Task: estimate the DFT-HSE06 result for the (11-20) surface of LaYSeS (R3m) (4.0 Å film).
Answer: electron work function 2.58 eV